Relaxed structures from a DFT study of Si(OEt)4 adsorbed on bare GaN(10-10)

They can include metastable forms and reference structures, such as a clean host or a free molecule. Learned potentials proposed many of the starting structures, and made any amorphous part.

A slab (C8Ga88H20N88O4Si), relaxed in r2SCAN+rVV10 with the first 88 atoms held:
209
Lattice="14.069 0 0 -4.8031 12.853 0 0 0 33" pbc="T T F"
N 3.445 1.013 5
N 9.403 2.182 5
N 1.293 3.35 5
N 7.251 4.519 5
N -0.86 5.687 5
N 5.099 6.856 5
N 11.057 8.024 5
N 2.946 9.193 5
N 8.905 10.361 5
N 0.794 11.529 5
N 6.753 12.698 5
Ga 12.874 1.059 5.248
Ga 4.763 2.227 5.248
Ga 10.721 3.396 5.248
Ga 2.611 4.564 5.248
Ga 8.569 5.732 5.248
Ga 0.458 6.901 5.248
Ga 6.417 8.069 5.248
Ga -1.694 9.238 5.248
Ga 4.264 10.406 5.248
Ga -3.846 11.575 5.248
Ga 2.112 12.743 5.248
Ga 10.024 0.594 5.796
Ga 1.913 1.762 5.796
Ga 7.872 2.93 5.796
Ga -0.239 4.099 5.796
Ga 5.719 5.267 5.796
Ga -2.392 6.436 5.796
Ga 3.567 7.604 5.796
Ga 9.525 8.773 5.796
Ga 1.415 9.941 5.796
Ga 7.373 11.11 5.796
Ga -0.738 12.278 5.796
N 0.483 0.445 5.881
N 6.441 1.613 5.881
N 12.4 2.782 5.881
N 4.289 3.95 5.881
N 10.247 5.119 5.881
N 2.137 6.287 5.881
N 8.095 7.455 5.881
N -0.016 8.624 5.881
N 5.943 9.793 5.881
N -2.168 10.961 5.881
N 3.791 12.129 5.881
N 10.475 1.009 7.729
N 2.364 2.178 7.729
N 8.323 3.346 7.729
N 0.212 4.514 7.729
N 6.17 5.683 7.729
N -1.94 6.851 7.729
N 4.018 8.02 7.729
N 9.976 9.188 7.729
N 1.866 10.357 7.729
N 7.824 11.525 7.729
N -0.287 12.694 7.729
Ga 5.942 1.153 7.779
Ga 11.9 2.322 7.779
Ga 3.789 3.49 7.779
Ga 9.748 4.659 7.779
Ga 1.637 5.827 7.779
Ga 7.595 6.995 7.779
Ga -0.515 8.164 7.779
Ga 5.443 9.332 7.779
Ga -2.667 10.501 7.779
Ga 3.291 11.669 7.779
Ga 9.249 12.838 7.779
N 7.502 0.431 8.649
Ga 2.98 0.585 8.622
N 13.46 1.599 8.649
Ga 8.939 1.754 8.622
N 5.35 2.768 8.649
Ga 0.828 2.922 8.622
N 11.308 3.936 8.649
Ga 6.787 4.091 8.622
N 3.197 5.104 8.649
Ga -1.324 5.259 8.622
N 9.156 6.273 8.649
Ga 4.634 6.428 8.622
N 1.045 7.441 8.649
Ga 10.592 7.596 8.622
N 7.003 8.61 8.649
Ga 2.482 8.765 8.622
N -1.107 9.778 8.649
Ga 8.44 9.933 8.622
N 4.851 10.947 8.649
Ga 0.33 11.101 8.622
N -3.26 12.115 8.649
Ga 6.288 12.27 8.622
Ga 7.036 0.006 10.506
N 3.451 1.007 10.488
Ga 12.993 1.171 10.508
N 9.403 2.183 10.482
Ga 4.884 2.339 10.511
N 1.295 3.351 10.483
Ga 10.84 3.51 10.513
N 7.251 4.517 10.481
Ga 2.733 4.674 10.508
N -0.864 5.692 10.48
Ga 8.689 5.841 10.509
N 5.098 6.857 10.482
Ga 0.574 7.008 10.502
N 11.056 8.023 10.473
Ga 6.54 8.177 10.511
N 2.943 9.197 10.482
Ga -1.586 9.341 10.491
N 8.91 10.357 10.478
Ga 4.385 10.515 10.505
N 0.798 11.536 10.476
Ga -3.727 11.681 10.506
N 6.755 12.7 10.481
Ga 9.999 0.571 11.349
Ga 1.89 1.736 11.349
Ga -0.268 4.079 11.349
Ga 3.538 7.583 11.348
Ga 7.35 11.082 11.344
N 0.463 0.423 11.399
N 6.42 1.593 11.41
N 12.378 2.762 11.406
Ga 7.849 2.911 11.359
N 4.268 3.932 11.407
N 10.218 5.094 11.406
Ga 5.698 5.246 11.355
N 2.113 6.269 11.396
Ga 11.632 6.413 11.366
N 8.07 7.427 11.4
N -0.043 8.622 11.393
Ga 9.498 8.731 11.362
N 5.921 9.773 11.397
Ga 1.389 9.935 11.36
N -2.174 10.933 11.405
N 3.769 12.111 11.397
Ga -0.745 12.249 11.372
N 0.238 4.533 13.249
N -1.925 6.864 13.218
N 4.039 8.041 13.248
Ga -0.484 8.134 13.246
N 9.981 9.201 13.213
N 1.866 10.374 13.236
N 7.839 11.547 13.246
Ga 0.002 0.011 13.325
N 10.491 1.031 13.251
Ga 5.959 1.169 13.338
N 2.388 2.196 13.252
Ga 11.921 2.353 13.34
N 8.352 3.375 13.259
Ga 3.817 3.517 13.338
N 6.208 5.706 13.254
Ga 1.67 5.849 13.323
Ga 7.668 7.018 13.346
Ga 5.474 9.352 13.327
Ga -2.702 10.527 13.266
Ga 3.311 11.69 13.313
N -0.265 12.678 13.267
Ga 9.777 4.727 13.357
Ga 2.866 0.471 13.873
Ga 8.81 1.645 13.879
Ga 0.705 2.809 13.877
Ga 6.667 3.978 13.882
Ga -1.445 5.159 13.878
Ga 4.528 6.321 13.875
Ga 2.365 8.666 13.875
Ga 8.322 9.818 13.867
Ga 6.16 12.157 13.871
N 7.495 0.419 14.139
N 13.457 1.595 14.137
N 5.347 2.762 14.138
N 11.309 3.941 14.139
N 3.201 5.112 14.136
N 1.042 7.449 14.098
Ga 10.559 7.568 14.097
N 7 8.606 14.127
N 4.841 10.942 14.124
Ga 0.289 11.037 14.078
N -3.26 12.109 14.108
N 9.197 6.311 14.17
N -1.162 9.727 14.158
O -2.722 8.324 15.735
Si -1.319 9.521 15.909
O 0.153 10.777 15.945
H -0.75 6.602 16.011
H 2.949 10.661 15.971
H 8.587 8.241 16.179
H -1.595 12.447 16.512
H 1.633 6.704 16.596
H 2.17 9.188 16.655
H -4.067 12.47 16.694
O -0.366 8.49 16.765
H 9.357 9.733 16.814
C 2.378 10.251 16.809
O -2.287 10.513 16.782
C 10.598 7.989 16.937
C 9.242 8.655 16.948
H 10.495 6.9 16.963
C -0.447 7.089 16.952
C 1.076 10.993 17.022
H 1.25 12.07 17.107
C -2.105 11.831 17.266
C 0.898 6.556 17.386
H 0.826 5.485 17.593
C -3.455 12.424 17.596
H -1.211 6.854 17.7
H 3.015 10.341 17.692
H -2.877 8.31 17.792
H 8.753 8.483 17.91
H 0.586 10.643 17.933
H 1.467 0.583 17.99
H -1.459 11.813 18.152
H 1.232 7.06 18.295
H -3.966 11.82 18.347

A slab (C8Ga88H20N88O4Si), relaxed in r2SCAN+rVV10 with the first 88 atoms held:
209
Lattice="14.069 0 0 -4.8031 12.853 0 0 0 33" pbc="T T F"
N 3.445 1.013 5
N 9.403 2.182 5
N 1.293 3.35 5
N 7.251 4.519 5
N -0.86 5.687 5
N 5.099 6.856 5
N 11.057 8.024 5
N 2.946 9.193 5
N 8.905 10.361 5
N 0.794 11.529 5
N 6.753 12.698 5
Ga 12.874 1.059 5.248
Ga 4.763 2.227 5.248
Ga 10.721 3.396 5.248
Ga 2.611 4.564 5.248
Ga 8.569 5.732 5.248
Ga 0.458 6.901 5.248
Ga 6.417 8.069 5.248
Ga -1.694 9.238 5.248
Ga 4.264 10.406 5.248
Ga -3.846 11.575 5.248
Ga 2.112 12.743 5.248
Ga 10.024 0.594 5.796
Ga 1.913 1.762 5.796
Ga 7.872 2.93 5.796
Ga -0.239 4.099 5.796
Ga 5.719 5.267 5.796
Ga -2.392 6.436 5.796
Ga 3.567 7.604 5.796
Ga 9.525 8.773 5.796
Ga 1.415 9.941 5.796
Ga 7.373 11.11 5.796
Ga -0.738 12.278 5.796
N 0.483 0.445 5.881
N 6.441 1.613 5.881
N 12.4 2.782 5.881
N 4.289 3.95 5.881
N 10.247 5.119 5.881
N 2.137 6.287 5.881
N 8.095 7.455 5.881
N -0.016 8.624 5.881
N 5.943 9.793 5.881
N -2.168 10.961 5.881
N 3.791 12.129 5.881
N 10.475 1.009 7.729
N 2.364 2.178 7.729
N 8.323 3.346 7.729
N 0.212 4.514 7.729
N 6.17 5.683 7.729
N -1.94 6.851 7.729
N 4.018 8.02 7.729
N 9.976 9.188 7.729
N 1.866 10.357 7.729
N 7.824 11.525 7.729
N -0.287 12.694 7.729
Ga 5.942 1.153 7.779
Ga 11.9 2.322 7.779
Ga 3.789 3.49 7.779
Ga 9.748 4.659 7.779
Ga 1.637 5.827 7.779
Ga 7.595 6.995 7.779
Ga -0.515 8.164 7.779
Ga 5.443 9.332 7.779
Ga -2.667 10.501 7.779
Ga 3.291 11.669 7.779
Ga 9.249 12.838 7.779
N 7.502 0.431 8.649
Ga 2.98 0.585 8.622
N 13.46 1.599 8.649
Ga 8.939 1.754 8.622
N 5.35 2.768 8.649
Ga 0.828 2.922 8.622
N 11.308 3.936 8.649
Ga 6.787 4.091 8.622
N 3.197 5.104 8.649
Ga -1.324 5.259 8.622
N 9.156 6.273 8.649
Ga 4.634 6.428 8.622
N 1.045 7.441 8.649
Ga 10.592 7.596 8.622
N 7.003 8.61 8.649
Ga 2.482 8.765 8.622
N -1.107 9.778 8.649
Ga 8.44 9.933 8.622
N 4.851 10.947 8.649
Ga 0.33 11.101 8.622
N -3.26 12.115 8.649
Ga 6.288 12.27 8.622
Ga 7.038 0.003 10.506
N 3.45 1.012 10.483
Ga 12.993 1.17 10.507
N 9.405 2.18 10.482
Ga 4.883 2.341 10.508
N 1.296 3.351 10.482
Ga 10.84 3.508 10.512
N 7.251 4.52 10.48
Ga 2.732 4.676 10.508
N -0.862 5.691 10.478
Ga 8.688 5.843 10.509
N 5.098 6.859 10.482
Ga 0.574 7.011 10.506
N 11.057 8.023 10.473
Ga 6.54 8.178 10.512
N 2.938 9.199 10.488
Ga -1.582 9.338 10.491
N 8.91 10.356 10.48
Ga 4.383 10.515 10.51
N 0.799 11.534 10.476
Ga -3.729 11.682 10.503
N 6.754 12.698 10.482
Ga 1.89 1.736 11.349
Ga -0.267 4.078 11.346
Ga 3.538 7.584 11.349
Ga 7.35 11.081 11.347
N 0.464 0.423 11.397
Ga 9.995 0.567 11.351
N 6.422 1.596 11.4
N 12.379 2.76 11.402
Ga 7.851 2.913 11.354
N 4.269 3.934 11.406
N 10.218 5.094 11.401
Ga 5.698 5.249 11.355
N 2.114 6.27 11.398
Ga 11.634 6.412 11.362
N 8.07 7.429 11.404
N -0.044 8.62 11.404
Ga 9.5 8.73 11.364
N 5.921 9.772 11.404
Ga 1.384 9.937 11.371
N -2.173 10.934 11.395
N 3.765 12.107 11.408
Ga -0.746 12.254 11.361
N 0.239 4.531 13.247
N -1.924 6.855 13.212
N 4.039 8.043 13.249
N 9.989 9.203 13.219
Ga -2.695 10.534 13.25
N 7.841 11.545 13.248
N -0.269 12.694 13.238
Ga 0.004 0.01 13.322
N 10.489 1.026 13.251
Ga 5.962 1.175 13.316
N 2.387 2.199 13.253
Ga 11.92 2.347 13.334
N 8.351 3.376 13.254
Ga 3.817 3.519 13.336
Ga 9.778 4.725 13.347
N 6.207 5.71 13.255
Ga 1.669 5.847 13.326
Ga -0.49 8.129 13.266
Ga 5.477 9.353 13.337
N 1.851 10.381 13.264
Ga 3.306 11.688 13.337
Ga 7.67 7.019 13.353
Ga 2.872 0.477 13.876
Ga 8.81 1.646 13.877
Ga 0.703 2.808 13.876
Ga 6.669 3.982 13.877
Ga -1.446 5.152 13.867
Ga 4.526 6.322 13.877
Ga 2.361 8.663 13.872
Ga 8.328 9.818 13.873
Ga 6.16 12.154 13.876
N 7.489 0.428 14.139
N 13.456 1.592 14.135
N 5.35 2.764 14.129
N 11.307 3.934 14.13
N 3.202 5.111 14.137
N 1.042 7.444 14.106
Ga 10.563 7.562 14.093
N 7.007 8.607 14.138
N 4.841 10.94 14.136
Ga 0.263 11.066 14.08
N -3.253 12.112 14.1
N 9.199 6.308 14.168
N -1.163 9.727 14.159
O -2.693 8.289 15.73
Si -1.38 9.577 15.909
O 0.012 10.942 15.946
H 4.853 0.887 15.971
H 11.037 5.568 16.221
H -3.996 11.655 16.426
H 1.518 9.051 16.518
H 9.824 9.911 16.552
H 3.349 0.195 16.682
H 1.33 6.585 16.691
C 4.425 0.341 16.817
O -0.468 8.52 16.766
O -2.301 10.596 16.801
H -1.501 6.205 16.903
H 9.849 7.601 16.939
C 10.944 7.605 16.939
C 11.48 6.194 16.998
C -3.697 10.761 16.981
C 0.294 11.852 17.017
H 1.38 11.967 17.084
C 0.854 8.592 17.263
C 1.331 7.197 17.595
H 4.57 0.972 17.698
H -2.775 8.194 17.787
H -0.067 11.383 17.935
H 11.226 5.741 17.96
H 2.346 7.23 17.995
H 0.881 9.235 18.151
H 0.681 6.737 18.341
C -4.013 10.902 18.453
H 8.987 11.076 18.593
H -3.469 11.749 18.876
H -3.734 10.005 19.009

A slab (C8Ga88H20N88O4Si), relaxed in r2SCAN+rVV10 with the first 88 atoms held:
209
Lattice="14.069 0 0 -4.8031 12.853 0 0 0 33" pbc="T T F"
N 3.445 1.013 5
N 9.403 2.182 5
N 1.293 3.35 5
N 7.251 4.519 5
N -0.86 5.687 5
N 5.099 6.856 5
N 11.057 8.024 5
N 2.946 9.193 5
N 8.905 10.361 5
N 0.794 11.529 5
N 6.753 12.698 5
Ga 12.874 1.059 5.248
Ga 4.763 2.227 5.248
Ga 10.721 3.396 5.248
Ga 2.611 4.564 5.248
Ga 8.569 5.732 5.248
Ga 0.458 6.901 5.248
Ga 6.417 8.069 5.248
Ga -1.694 9.238 5.248
Ga 4.264 10.406 5.248
Ga -3.846 11.575 5.248
Ga 2.112 12.743 5.248
Ga 10.024 0.594 5.796
Ga 1.913 1.762 5.796
Ga 7.872 2.93 5.796
Ga -0.239 4.099 5.796
Ga 5.719 5.267 5.796
Ga -2.392 6.436 5.796
Ga 3.567 7.604 5.796
Ga 9.525 8.773 5.796
Ga 1.415 9.941 5.796
Ga 7.373 11.11 5.796
Ga -0.738 12.278 5.796
N 0.483 0.445 5.881
N 6.441 1.613 5.881
N 12.4 2.782 5.881
N 4.289 3.95 5.881
N 10.247 5.119 5.881
N 2.137 6.287 5.881
N 8.095 7.455 5.881
N -0.016 8.624 5.881
N 5.943 9.793 5.881
N -2.168 10.961 5.881
N 3.791 12.129 5.881
N 10.475 1.009 7.729
N 2.364 2.178 7.729
N 8.323 3.346 7.729
N 0.212 4.514 7.729
N 6.17 5.683 7.729
N -1.94 6.851 7.729
N 4.018 8.02 7.729
N 9.976 9.188 7.729
N 1.866 10.357 7.729
N 7.824 11.525 7.729
N -0.287 12.694 7.729
Ga 5.942 1.153 7.779
Ga 11.9 2.322 7.779
Ga 3.789 3.49 7.779
Ga 9.748 4.659 7.779
Ga 1.637 5.827 7.779
Ga 7.595 6.995 7.779
Ga -0.515 8.164 7.779
Ga 5.443 9.332 7.779
Ga -2.667 10.501 7.779
Ga 3.291 11.669 7.779
Ga 9.249 12.838 7.779
N 7.502 0.431 8.649
Ga 2.98 0.585 8.622
N 13.46 1.599 8.649
Ga 8.939 1.754 8.622
N 5.35 2.768 8.649
Ga 0.828 2.922 8.622
N 11.308 3.936 8.649
Ga 6.787 4.091 8.622
N 3.197 5.104 8.649
Ga -1.324 5.259 8.622
N 9.156 6.273 8.649
Ga 4.634 6.428 8.622
N 1.045 7.441 8.649
Ga 10.592 7.596 8.622
N 7.003 8.61 8.649
Ga 2.482 8.765 8.622
N -1.107 9.778 8.649
Ga 8.44 9.933 8.622
N 4.851 10.947 8.649
Ga 0.33 11.101 8.622
N -3.26 12.115 8.649
Ga 6.288 12.27 8.622
Ga 7.036 0 10.507
N 3.448 1.006 10.481
Ga 12.991 1.17 10.507
N 9.405 2.179 10.482
Ga 4.879 2.336 10.506
N 1.298 3.348 10.481
Ga 10.84 3.505 10.509
N 7.251 4.521 10.48
Ga 2.732 4.675 10.507
N -0.858 5.693 10.478
Ga 8.689 5.843 10.508
N 5.098 6.86 10.483
Ga 0.578 7.014 10.507
N 11.056 8.025 10.474
Ga 6.539 8.18 10.511
N 2.935 9.199 10.489
Ga -1.582 9.341 10.491
N 8.911 10.359 10.482
Ga 4.381 10.514 10.51
N 0.798 11.532 10.474
Ga -3.725 11.683 10.507
N 6.753 12.698 10.482
Ga 7.845 2.908 11.348
Ga -0.264 4.075 11.342
Ga 7.348 11.082 11.349
N 0.463 0.425 11.394
Ga 9.993 0.563 11.351
N 6.418 1.595 11.395
Ga 1.895 1.733 11.353
N 12.379 2.762 11.404
N 4.267 3.932 11.402
N 10.223 5.095 11.397
Ga 5.693 5.246 11.351
N 2.115 6.269 11.397
Ga 11.64 6.412 11.351
N 8.073 7.434 11.401
Ga 3.538 7.587 11.352
N -0.047 8.625 11.407
Ga 9.502 8.739 11.363
N 5.921 9.771 11.404
Ga 1.385 9.945 11.385
N -2.173 10.928 11.407
N 3.764 12.102 11.409
Ga -0.743 12.251 11.371
N 10.497 1.03 13.249
N 8.35 3.374 13.245
N 0.24 4.528 13.239
N 6.199 5.706 13.249
N -1.922 6.869 13.211
N 10.002 9.21 13.233
N 7.843 11.547 13.248
N -0.275 12.68 13.227
Ga 0.007 0.016 13.316
Ga 5.953 1.166 13.313
N 2.389 2.196 13.255
Ga 11.924 2.35 13.338
Ga 3.815 3.517 13.334
Ga 9.775 4.71 13.334
Ga 1.669 5.846 13.323
Ga 7.65 7.017 13.336
N 4.036 8.043 13.256
Ga -0.473 8.143 13.264
Ga 5.476 9.352 13.339
N 1.84 10.371 13.272
Ga -2.679 10.553 13.27
Ga 3.298 11.678 13.345
Ga 2.889 0.482 13.907
Ga 8.812 1.645 13.863
Ga 0.708 2.807 13.875
Ga 6.667 3.976 13.869
Ga -1.44 5.155 13.851
Ga 4.52 6.319 13.876
Ga 2.357 8.661 13.89
Ga 8.328 9.824 13.88
Ga 6.159 12.156 13.874
Ga 10.524 7.531 14.021
N 7.495 0.434 14.112
N 13.457 1.595 14.138
N 5.349 2.761 14.124
N 11.31 3.945 14.134
N 3.199 5.107 14.136
N 9.175 6.287 14.148
N 1.038 7.434 14.108
N 7.011 8.605 14.137
N 4.844 10.94 14.135
N -3.256 12.126 14.098
N -1.149 9.734 14.239
Ga 0.307 11.11 14.182
O -2.736 8.123 15.783
Si -1.539 9.36 15.879
H 3.868 0.154 16.04
H 5.575 0.657 16.009
O 0.469 11.464 15.967
H 9.417 11.552 16.163
H 11.365 6.127 16.33
H 9.236 9.778 16.317
H 2.129 9.656 16.421
C 0.095 12.743 16.405
H 9.039 6.965 16.6
O -2.225 10.612 16.635
O -0.402 8.602 16.729
C 11.171 7.088 16.816
H 2.137 7.901 16.81
C 9.422 10.713 16.86
C 1.955 8.904 17.199
C 9.777 7.106 17.391
H -2.125 7.258 17.564
C -3.302 10.653 17.559
H 8.615 10.831 17.587
C 0.538 9.02 17.716
H 9.57 8.03 17.93
C 0.064 12.804 17.917
H 2.664 9.107 18.004
H 0.325 10.046 18.017
H 9.684 6.274 18.093
H -3.25 9.796 18.242
H -3.16 11.555 18.16
H 4.604 0.956 18.252
H -0.665 12.098 18.317
H 1.05 12.554 18.315
H 0.399 8.359 18.578
